Calculated properties

amorphous In-Ga-Zn oxide (In:Ga:Zn = 2:1:1), In atom (bonded to 7 O at 2.07 to 2.44 Å), defect-free, quenched sample 8 | HSE06 on r2SCAN geometries (remark: such values missed their lab check, which had only other elements; a learned potential made the glass; the sign means little, as η is near 1) | C_Q(¹¹⁵In) -268 MHz
ordered Hf0.5Zr0.5O2 (Pc), W on the Hf site paired with Mg on the Hf site (WHf–MgHf), polar orthorhombic phase, Hf and Zr in alternate (001) planes, charge 0, atom: O with 1 W at 1.79 Å, 1 Zr at 2.33 Å and 1 Mg at 2.44 Å, 1.8 Å from the defect | r2SCAN ΔSCF (remark: such values missed their lab check) | O 1s binding energy shift with respect to the corresponding site in the pristine bulk 0.96 eV | ΔEB(O 1s) relative to the perfect-crystal O site average 0.74 eV | O 1s BE shift due to initial-state effects, relative to the same lattice site in the pristine bulk 1.41 eV | screening contribution to the O 1s binding-energy shift with respect to the corresponding site in the pristine crystal -0.45 eV
monolayer AlS isostructural with GaSe, on a monolayer of polar Ga2S3 isostructural with α-In2Se3, 1×1 AlS cells on 1×1 polar-layer cells, polar layer strained, dipole toward the GaSe-type overlayer on its fourfold side | optB86b-vdW (remark: not checked against measurements) | vertical distance between the nearest atomic planes of adjacent layers 3.150 Å | electrostatic potential jump across the slab, top minus bottom vacuum 1.463 V
thermal (plasma-free) ALD of Co on Co(0001), CoH(PF3)4 + CH3CH2OH chemistry, doses: 10 Pa for 2 s then 100 Pa for 10 s, with 5 s purges | a mean-field microkinetic model on rev-vdW-DF2 (worse than guessing on published processes) (remark: this model missed its lab check; may miss an oxide, with no Hubbard U; saturation is unsure, as dense layers rebuild the surface; unlimited, CVD-like growth from an endless supply of gas, with solid C favoured) | net growth per cycle of cobalt at a deposition temperature of 100 °C 1.1 atoms/nm²
non-crystalline In–Ga–Zn oxide with [In]:[Ga]:[Zn] = 1:2:1, Ga atom (bonded to 5 O; 2.60 Å from the defect) at an O vacancy (charge +2; the missing O was bonded to 1 In and 3 Ga; nearest metals In at 2.0 Å, Ga at 2.3 Å, Ga at 2.3 Å, Ga at 2.6 Å and Ga at 3.4 Å) | DFT (r2SCAN) (remark: such values missed their lab check; a learned potential made the glass; includes a lasting rearrangement of the glass) | C_Q(⁷¹Ga) 19.1 MHz | EFG tensor asymmetry 0.41
B1 magnesium oxide, missing Mg atom paired with Ti on the Mg site (VMg–TiMg), charge -2, spin 1, about C2v symmetry, nucleus: O with 4 Mg at 1.98 to 2.06 Å and 1 Ti at 2.09 Å, 2.09 Å from the atom with the most spin, mean of 2 alike | r2SCAN on HSE06 geometries (remark: in a test radical the isotropic part was over 25% off the all-electron value) | Fermi contact hyperfine coupling a_iso of ¹⁷O 0.11 MHz | ¹⁷O anisotropic hfi parameter (A∥ − a)/2 -2.38 MHz
silicon (Si) (Fd-3m), interstitial Cl at the perfect 60° dislocation, Burgers vector 1/2⟨110⟩, line along ⟨110⟩, glide plane (111), core structure: glide set, with a 5/7 ring and its core atoms paired along the line, one defect per 15.4 Å of line | DFT (r2SCAN) (remark: this method missed its lab check; the clean dislocation would itself be charged) | Eb to the dislocation (q = +1, Eb > 0 attractive) 2.47 eV
BN (F-43m), Fe on B's site, charge -2, 3 unpaired electrons, no free-carrier scattering, 1e20 defects/cm³ | PBEsol (partly with r2SCAN force constants) + T-matrix and Boltzmann transport (remark: the same calculation in r2SCAN missed its lab check on dopants that give free carriers; the defect's scattering is probably a little low; leaves out scattering by the defect's spin or reorientation; from a small supercell, whose images affect the defect strongly) | lattice thermal conductivity at 300 K with a boundary scattering length of 20 nm 54.0 W m⁻¹ K⁻¹ | lattice thermal conductivity at 300 K with a boundary scattering length of 100 nm 125 W m⁻¹ K⁻¹ | lattice thermal conductivity at 300 K with a boundary scattering length of 1000 nm 211 W m⁻¹ K⁻¹
ZnTe (F-43m), Al on Zn's site next to a vacancy of Zn, charge -1, Cs symmetry, local vibrational mode: the 3rd highest of 3 | DFT (r2SCAN) | kinetic energy distribution (KED) fraction for the Al atom in the defect 0.88 | fraction of the mode's kinetic energy on a Te atom 2.67 Å from the defect's Al atom (larger fraction of 2 such atoms) 0.05 | fraction of the mode's kinetic energy on a Te atom 2.67 Å from the defect's Al atom (smaller fraction of 2 such atoms) 0.04 | tilt of the defect Al atom's oscillation direction away from ⟨110⟩ 1 °
wurtzite ZnS with Ca on 41.7% of the cation sites, stress-free, one quasi-random Zn28Ca20S48 cell | DFT (r2SCAN) (remark: not checked against measurements) | thickness-mode electromechanical coupling coefficient kt² 18.8 %
cubic Y2O3 (Ia-3), Ge on Y's site next to interstitial O, charge 0, spin 1/2, on the Y site with 6 O at a mean 2.28 Å, about C1 symmetry, nucleus: O with 4 Y at 2.23 to 2.42 Å and 1 O at 2.53 Å, 2.53 Å from the atom with the most spin | r2SCAN on HSE06 geometries (remark: this charge is never the stable one; in a test radical the isotropic part was over 25% off the all-electron value) | Fermi contact hyperfine coupling a_iso of ¹⁷O -20.4 MHz | ¹⁷O anisotropic hfi parameter (A∥ − a)/2 -11.4 MHz
the aqueous cleavage of the Si-Si bond of SiF3-SiH2SiH3 (a cluster model of silicon) by HF2⁻, 3 further explicit waters, etchant at 1 mol/L, associative path | r2SCAN-D4/SMD//B3LYP-D4 (remark: this method missed its lab check; no saddle was found, so a constrained structure stands in for it) | Gibbs free energy of the first transition state (Si-F bond formation) relative to the separated reactants at 25 °C 24.9 kJ mol⁻¹
V_Ge near the interface of HfO2 over SiO2 on Si0.75Ge0.25(001) biaxially strained to Si, Si0.75Ge0.25 side of interface 4, 1.7 Å in, lower Si0.75Ge0.25 (001) face against SiO2, 4 Si first neighbours | TASK (remark: one site in one model; one charge is only metastable; includes a wider rearrangement of the stack; the defect moves or rebonds away from this site; the same calculation in HSE06 missed its lab check) | ε(0/-1) − E_VBM, Si0.75Ge0.25 1.24 eV
reaction Ir(MeCp)(chd)* → Ir(chd)* + (MeCp)* on Ir(211) precovered with 5.5 H per nm², 1.82 nm² cell, chd: 1,3-cyclohexadiene | rev-vdW-DF2 (remark: this method missed its lab check on clean surfaces' barriers; it binds differently on the clean surface) | ΔETS relative to the clean surface (gas-phase reference for both) 0.67 eV
amorphous In-Ga-Zn oxide (In:Ga:Zn = 5:1:3), O atom (bonded to 2 In and 2 Zn; 4.00 Å from the defect) at interstitial H (charge -1; as H on metal; nearest metals In at 1.8 Å, In at 2.0 Å, Zn at 2.5 Å, Zn at 2.7 Å and In at 2.9 Å) | LAK on r2SCAN geometries (remark: such values missed their lab check; a learned potential made the glass; usually not the lowest form at this charge) | nuclear quadrupole coupling constant C_Q of ¹⁷O 3.16 MHz
the aqueous oxidation of the Si-H bond of Si-H on the dimer of a nine-atom cage cut from Si(100) and capped with H (a cluster model of silicon) by peracetic acid with HF, 3 further explicit waters, etchant at 1 mol/L, its parts already together, one-step oxidation | r2SCAN-D4/SMD//B3LYP-D4 (remark: this method missed its lab check; another saddle is lower in this method) | Gibbs free energy of activation ΔG‡ at 25 °C for the greatest climb from the reactants or any previously reached minimum 81.4 kJ mol⁻¹ | log₁₀(k_TST/s⁻¹) per bond (25 °C, [preassociated etchant] = 1 M) -1.5
an uncharged 180° domain wall in an NbOI2-type monolayer of TiOBr2, started between two chains, two walls per 2 cells | DFT-LDA (remark: not checked against measurements; the wall may be at a saddle, and functionals differ widely) | domain wall energy (negative if stripe domains are favored) 0.46 meV/Å | peak polar displacement between the walls normalised to that of the uniformly polarised layer 0.99
the reaction AlH(CH3)2* + CuCl* → AlH(CH3)2Cl* + Cu* on Al/Cu-terminated η2-CuAl(001) (axes b < c < a) | harmonic transition-state theory on optB88-vdW//rev-vdW-DF2 (remark: the same calculation in rev-vdW-DF2 missed its lab check on barriers) | log10 of the forward rate coefficient in s⁻¹ per surface site at 200 °C, for unit coverages of the reactants 6.8 | log10 of the forward rate coefficient in s⁻¹ per surface site at 300 °C, for unit coverages of the reactants 7.8 | log10 of the forward rate coefficient in s⁻¹ per surface site at 400 °C, for unit coverages of the reactants 8.4 | 300 °C reverse rate constant per site at unit coverages, log10(k/s⁻¹) 7.8
orthorhombic antipolar HfO2 (space group No. 61, Pbca) containing gadolinium on 6.25% of its cation sites and charge-balancing oxygen vacancies on 1.56% of its O sites, lattice-matched to the polar phase's (111) plane under 0% biaxial strain, own minimum-energy orientation, cation disorder from a single Hf30Gd2O63 SQS | HSE06 on r2SCAN+rVV10 geometries (remark: not checked against measurements) | film energy relative to the polar orthorhombic phase (Pca2_1) film -10.9 meV per formula unit
clean TiN(100) surface, ordered monolayer of the alkyne C8H6 (R-C≡CH → RCC* + ½ H2, R = phenyl), 3.2 molecules/nm², 2 per cell | r2SCAN+rVV10 on rev-vdW-DF2 geometries (remark: this kind of calculation missed its lab check; such changes were mostly too negative) | Φ_coated − Φ_uncoated 1.10 eV
rutile tin dioxide (P4_2/mnm), Ga on the Sn site (GaSn), net spin moment: 1 μB for charge 0, 0 μB for charge -1 | r2SCAN + one-dimensional multiphonon theory with HSE06 coupling (remark: from an extrapolated curve; near or past the s-wave limit, so it only shows fast capture; such values missed their lab check badly, and real capture can be far faster) | direct multiphonon hole capture cross-section at 300 K, charge state -1 6.4e-14 cm²
zinc-blende Si0.5Ge0.5, Ni on the Si site (NiSi), an ordered alloy, charge -2, spin 1, about C3v symmetry, nucleus: Si with 4 Ge at 2.38 to 2.41 Å, 4.02 Å from the atom with the most spin, mean of 3 alike | r2SCAN on HSE06 geometries | net spin within the atom's Voronoi cell 0.002 electrons
corundum (alumina), C on the O site paired with C on the Al site (CO–CAl), most stable configuration of each charge state | DFT (r2SCAN) (remark: the supercell may bias an open shell's anisotropy; not checked against measurements) | strain derivative of the formation energy in charge state 0 under tensile biaxial strain in the (001) plane 60 meV/% | rate of change of the formation energy with uniaxial-stress tensile strain along [100], q = 0, lowest value over orientations -2 meV/% | highest slope of formation energy vs. tensile strain among defect orientations, uniaxial stress along [100], charge 0 40 meV/%
Ge4SeS3 (P-1), B on Se's site, an ordered alloy, in the growth that favours it most, with chemical potentials relative to the elements of -0.38 eV for B and -0.48 eV for Se | r2SCAN+rVV10 with HSE06 band edges (remark: not checked against measurements) | formation energy at the VBM for charge state -3 5.72 eV
O vacancy with added N near the amorphous SiO2/amorphous InGaZnO4 interface, z = 6.3 Å into amorphous InGaZnO4, with z = 0 at interface 2 | TASK (remark: one site in one model; the glass itself may hold the carrier; includes a wider rearrangement of the stack; an unsure charge correction; its depth differs with its charge; the same calculation in HSE06 missed its lab check) | +5/+4 CTL referenced to the VBM of amorphous InGaZnO4 0.78 eV | +4/+3 CTL referenced to the VBM of amorphous InGaZnO4 0.70 eV
the aqueous cleavage of the Ta-O bond of TaO(OH)2-OTaO(OH)2 (a cluster model of Ta2O5) by OH⁻, 4 further explicit waters, etchant at 1 mol/L, hydrolysis | r2SCAN-D4/SMD//B3LYP-D4 (remark: this method missed its lab check; the change with temperature is unreliable; the metal has fewer neighbors than in many solids, so may react far more easily than its film; the metal may hold too few waters; ωB97M-V's barriers on metals are below measured ones; forms with a further bridge, which can be much lower, were left out) | log₁₀(k_TST/s⁻¹) per bond (80 °C, [etchant] = 1 M) 4.3
iridium oxide (IrO2) (P4_2/mnm), I at an interstitial site (I_i), minimum-energy I site, neighbors: 3 O and 1 Ir, with Ir dislodged from host lattice sites | DFT (r2SCAN) (remark: rough, from a coarse k-mesh) | defect relaxation volume 25.0 Å^3
individual Sc atom on a free-standing 1H-MoTe2 membrane with a single-atom Mo vacancy, as adsorbed | r2SCAN+rVV10 | q_Bader(Sc) 1.48 e | site-projected moment of Sc (Hirshfeld scheme) 0.01 μ_B | total spin magnetic moment 1 μ_B | d_min(Sc–Te) 2.65 Å
InAl3As4 (P-43m), Rh on In's site, an ordered alloy | DD-RSH-CAM (remark: a charge may not be stable) | upper limit of the stable charge-state range 2 e | lowest charge state that is stable -2 e
(V_As + 2F) defect near the Al2O3/In0.5Ga0.5As(001) interface with cation termination of the In0.5Ga0.5As, In0.5Ga0.5As side, 2.0 Å from interface 1, i.e. the upper (001) face of In0.5Ga0.5As with cation termination meeting Al2O3 | hybrid DFT (HSE06) (remark: one site in one model; includes a wider rearrangement of the stack; not checked against measurements) | total detachment energy of 2 F to free atoms at unchanged charge state +1 9.02 eV | total detachment energy of 2 F to free atoms at unchanged charge state 0 8.49 eV | total detachment energy of 2 F to free atoms at unchanged charge state -1 8.68 eV | Eb(2 F), free-atom reference, positive if bound, EF at EV(In0.5Ga0.5As) 9.02 eV | Eb relative to 2 isolated F atoms (Eb > 0 if bound), EF at midgap of In0.5Ga0.5As 9.02 eV | energy gained on binding 2 isolated fluorine atoms, Fermi level at the CBM of In0.5Ga0.5As 9.02 eV
anatase titanium dioxide (I4_1/amd), Co on the Ti site (CoTi), charge 0, spin 1/2, about C2v symmetry, nucleus: O with 1 Co at 1.88 Å and 2 Ti at 1.94 to 2.00 Å, 1.88 Å from the atom with the most spin, mean of 2 alike | hybrid DFT (HSE06) (remark: a lower, rearranged state exists) | ¹⁷O HFC principal value Aii (lowest in magnitude) 3.36 MHz | oxygen-17 hyperfine interaction tensor eigenvalue with the middle absolute value -3.98 MHz | ¹⁷O HFC principal value Aii (greatest in magnitude) -19.8 MHz | core-polarisation term of the isotropic ¹⁷O HFCC 1.09 MHz
reaction of AlHCl2 with H2 to form AlH2Cl and HCl in the gas phase | ωB97M-V//ωB97X-D3(BJ) (remark: this method missed its lab check on activation energies; the saddle lies below the separated products) | enthalpy of activation at 298 K (singlet pathway, from separated reactants) 139.2 kJ mol⁻¹